Calculated properties

We ran r2SCAN on a neutral interstitial F atom in Hf2ZrTiO8 [P-42m] (24-atom cell) and found that its largest shift of a host atom is 0.226 Å.
We ran PBEsol on AlInS2 [Pmn21] and found that its transverse speed of sound in a polycrystal is 2.374 km/s and its elastic Debye temperature is 280.6 K.
We ran r2SCAN on Nb2RhCo2 [P4/mbm] and found that its density of states within about 0.4 eV of the Fermi level is 0.809 states/eV per atom.
We ran r²SCAN+rVV10 on Nb substituting for Ti in TiSi5C6 [R3] (1 in 4) and found that its calculated widest gap near the Fermi level is 1.654 eV and its calculated gap between filled and empty levels is 0.000 eV.
When In2GaAsSb2 [P-4m2] is calculated with r2SCAN, the lattice constant a is 4.432 Å and the lattice constant c is 18.83 Å.
When the (100) surface of Mg2Pd2In3 [C2/m] (9.1 Å film) is calculated with HSE06 (remark: doubtful: it includes the strain energy of another functional's geometry), the surface energy is 0.9 J/m2.
We ran r2SCAN on a Si-on-Ga substitution (site 8 of 8) in Ga4As3Sb [P1] (1 in 16) and found that its lattice constant a is 4.087 Å, its lattice constant b is 7.113 Å, its lattice constant c is 13.98 Å, its mean distance from the doped site to its 4 nearest neighbours is 2.459 Å and its change in volume per atom is 0.275 %.
When Ca2CuF8 [C2/m] is calculated with PBEsol (remark: without LO-TO splitting), the highest zone-center phonon frequency is 684 cm-1.
We ran optB88-vdW on a neutral vacancy on the Cu sublattice (site 3 of 4) in Mg3YCu8 [P1] (36-atom cell) and found that its density of states within about 0.4 eV of the Fermi level is 0.449 states/eV per atom.
We ran PBEsol on a Pb-on-In substitution (6-fold site) in a sheet of In3Se4 (1 in 12) and found that its substitution energy is 0.2 eV.
We ran HISS on a 2D sheet of BiSbSeTe2 [Cm] (2 layers) and found that its mean electron effective mass is 0.10 m_e.
When the (110) surface of ScNi2Ga [Fm-3m] (8.4 Å film) is calculated with HSE12s, the calculated band gap is 0.0 eV.